Within r²SCAN+rVV10, the reaction O-H* + Mo(C6H6)2 → O-Mo(C6H6)(C6H6·H)* at a full inhibitor layer of (dimethylamino)trimethylsilane (bound by SiMe3(NMe2) + H* → SiC3H9* + C2H7N; 2.8 per nm²) on amorphous SiO2 with 4.1 OH/nm² (in-plane cell area 1.45 nm²) (remark: a spectator ligand has slipped on or left its metal; one patch of a glass that a learned potential made; the slab has a lower form) is found to have a reacting H-C distance at the transition state of 1.46 Å, a reacting Mo-O distance at the transition state of 2.34 Å, a reacting O-H distance at the transition state of 1.41 Å and a reacting Mo-C distance at the transition state of 2.15 Å.
Within r²SCAN+rVV10, the reaction O-H* + Hf(MeCp)2Me2 → O-Hf(MeCp)2Me* + CH4 (Hf(MeCp)2Me2 = dimethylbis(methylcyclopentadienyl)hafnium) at a full inhibitor layer of butanethiol (bound by BuSH + OH* → C4H9S* + H2O; 3.3 per nm²), less one molecule per cell, on amorphous HfO2 with 6.7 OH/nm² (in-plane cell area 1.19 nm²) (remark: one patch of a glass that a learned potential made) is found to have a reacting H-C distance at the transition state of 1.54 Å, a reacting Hf-O distance at the transition state of 2.26 Å, a reacting O-H distance at the transition state of 1.09 Å and a reacting Hf-C distance at the transition state of 2.56 Å.
The reaction N-H* + Ru(EtCp)2 → N-Ru(EtCp)* + EtCpH (Ru(EtCp)2 = bis(ethylcyclopentadienyl)ruthenium) at a full inhibitor layer of acetylacetone (enol) (bound by Hacac + NH2* → C5H7O2* + NH3; 3.4 per nm²), less one molecule per cell, on amorphous Si3N4 surface with 4.3 NH2 nm⁻² and 4.3 NH nm⁻² (in-plane cell area 1.16 nm²) was studied in r²SCAN+rVV10 (remark: one patch of a glass that a learned potential made; the slab has a lower form), where its reacting H-C distance at the transition state equals 1.31 Å, its reacting Ru-N distance at the transition state equals 2.29 Å, its reacting N-H distance at the transition state equals 1.39 Å, its shortest reacting Ru–C bond distance in the transition-state structure, of 5 equals 2.15 Å and its maximum reacting Ru-C separation at the transition state among 5 equals 3.00 Å.
The reaction [C4H12NSi]H* + Ru(EtCp)2 → [C4H12NSi]Ru(EtCp)* + EtCpH (Ru(EtCp)2 = bis(ethylcyclopentadienyl)ruthenium) at a full inhibitor layer of bis(dimethylamino)dimethylsilane (bound by SiMe2(NMe2)2 + 2 H* → SiC4H13N* + C2H7N; 2.0 per nm²), less one molecule per cell, on amorphous WO3 surface bearing 4.1 OH groups per square nanometer, a model of the native oxide on W metal (in-plane cell area 1.46 nm²) was studied in r²SCAN+rVV10 (remark: one patch of a glass that a learned potential made), where its reacting H-C distance at the transition state equals 1.41 Å, its reacting Ru-N distance at the transition state equals 3.84 Å, its reacting N-H distance at the transition state equals 1.36 Å, its shortest reacting Ru–C bond distance in the transition-state structure, of 5 equals 2.24 Å and its maximum reacting Ru-C separation at the transition state among 5 equals 3.61 Å.
The reaction [C6H5N]H* + Ru(EtCp)2 → [C6H5N]Ru(EtCp)* + EtCpH (Ru(EtCp)2 = bis(ethylcyclopentadienyl)ruthenium) at a full inhibitor layer of aniline (bound by aniline + OH* → C6H6N* + H2O; 2.3 per nm²), less one molecule per cell, on hydroxylated monoclinic ZrO2(-111), with 4.5 bridging OH per nm² (1.33 nm² cell) was studied in r²SCAN+rVV10, where its reacting H-C distance at the transition state equals 1.29 Å, its reacting Ru-N distance at the transition state equals 2.21 Å, its reacting N-H distance at the transition state equals 1.47 Å, its shortest reacting Ru–C bond distance in the transition-state structure, of 5 equals 2.15 Å and its maximum reacting Ru-C separation at the transition state among 5 equals 3.16 Å.